Calculations on an O-site vacancy in hafnon (hafnium orthosilicate) (overall spin moment 1 μB when the defect charge is -1, 0 μB when it is -2) with DD-r2SCAN (remark: one charge is never the lowest (negative U); the spin is unsure; a lower electronic state was found) yield a generalized coordinate change ΔQ, charge states -1/-2 of 3.42 amu^½ Å and a largest single-atom relaxation between charge states -1 and -2 of 0.23 angstrom.
With LDA on r2SCAN+rVV10 geometries, we obtain for La in place of Hf at the 180° domain wall on (010) in polar orthorhombic (Pca21) HfO2 (with the tetragonal pattern reversed and the polar layers in register, which is locally Pbca, charge -1, defect at (0, 0, 0) of the non-polar parent's cell, one defect per 53 Å² of wall, wall moving with oxygen staying in its cation tetrahedron) (remark: not checked against measurements) a clean-wall barrier for an equal wall area of 1.975 eV.
With HSE, we obtain for W-for-S substitution in a suspended 2H Janus WSSe monolayer (remark: such values missed their lab check) an acceptor ionization energy (0/-) of 1.83 eV, a trap depth Ec − Et (0/-) of 0.41 eV and a vacuum-aligned ε(0/-1) of -3.99 eV.
With ωB97M-V//ωB97X-D3(BJ), we obtain for the gas-phase dissociative electron attachment e⁻ + SiF3(OtBu) → SiF3⁻ + OtBu (remark: not checked against measurements) a thermochemical threshold at 0 K of 3.00 eV.
With LAK on r2SCAN geometries, we obtain for an O atom (neighbours In at 2.05 Å (which has 5 O), In at 2.09 Å (6 O), Zn at 2.10 Å (4 O), In at 2.56 Å (5 O); 2.44 Å from the defect) at interstitial H (charge -1; as H on metal; nearest metals Zn at 1.7 Å, In at 2.0 Å, In at 2.6 Å, Zn at 3.0 Å and Ga at 3.1 Å) in a-In–Ga–Zn–O with cation ratio In:Ga:Zn = 1:2:1 (remark: such values missed their lab check; a learned potential made the glass; usually not the lowest form at this charge) an oxygen-17 quadrupolar coupling C_Q of -2.58 MHz and an EFG tensor asymmetry of 0.51.
With RPBE + transition-state theory with r2SCAN vibrations, we obtain for the Cu adatom on Al-terminated C2/m CuAl(110) (ideal cut, lowest-energy termination, cell with β = 125°) (remark: the same calculation in r2SCAN missed its lab check on pure metals' adatoms; its lowest form is Cu on Al's site plus Al adatom; a lower path may exist; this ideal face wouldn't be stable in equilibrium) a log₁₀(D⊥ / cm² s⁻¹) of the defect at 300 °C, perpendicular to [1-10] of -7.3, a log10(δD_s / cm³ s⁻¹) at 100 °C across [1-10], stoichiometric crystal of -21.3, a log10(δD_s / cm³ s⁻¹) at 300 °C across [1-10], stoichiometric crystal of -17.4 and a log10(δD_s / cm³ s⁻¹) at 400 °C across [1-10], stoichiometric crystal of -16.3.
Calculations on an ordered monolayer of the phosphonic acid C6H7O3P (R-PO(OH)2 → RPO3* + H2, R = phenyl) on pristine (110) facet of W with BEEF-vdW on rev-vdW-DF2 geometries (remark: this kind of calculation missed its lab check) yield an optimal packing density among 3.54, 4.04 and 4.72 (lowest energy per molecule) of 4.04 molecules/nm².
Calculations on the gas-phase ion-pair formation e⁻ + BMe3(NH3) → BMe2(NH3)⁺ + CH3⁻ + e⁻ with B2GP-PLYP-D3(BJ)//ωB97X-D3(BJ) (remark: not checked against measurements) yield a thermochemical threshold at 0 K of 8.61 eV.
Calculations on substitutional F at a site 4.1 Å below the Cu(111) surface with rev-vdW-DF2 yield a height of F relative to the top atomic plane of the clean surface of -4.57 angstrom, an off-site displacement of F of 0.42 angstrom, a d_min(F–Cu) of 2.27 angstrom, a Bader net atomic charge Q(F) of -0.73 e and a maximal displacement magnitude among host atoms of 0.06 angstrom.
Calculations on N on O's site in cubic Y2O3 (Ia-3) (charge -1, atom: O with 4 Y at 2.22 to 2.36 Å, 3.0 Å from the defect) with r²SCAN yield a QTAIM atomic charge of O in the ground state of -1.47 e and a defect-induced change in the Bader charge on oxygen of 0.00 e.
With r2SCAN + Kubo-Greenwood on PBEsol geometries, we obtain for randomly distributed Sc vacancies in scandium trialuminide (Pm-3m, no. 221) (12.0 defects per 100 lattice sites, i.e. 48% of the Sc sublattice, static lattice, directionally averaged) (remark: not checked against measurements) a residual resistivity ρ0 of 70.2 micro-ohm cm and a residual resistivity per unit defect concentration of 5.8 μΩ cm per % of sites.
With PBEsol on rescaled r2SCAN geometries, we obtain for He bound to a monovacancy in iridium (Fm-3m, no. 225) (exposed to He at a partial pressure of 1 bar, vacancy population equilibrated, in the absence of compound formation) (remark: not checked against measurements) a common logarithm of the equilibrium He-to-host atom ratio in solid solution at 100 °C of -52.0, a common logarithm of the equilibrium He-to-host atom ratio in solid solution at 400 °C of -31.6 and a common logarithm of the equilibrium He-to-host atom ratio in solid solution at 800 °C of -22.1.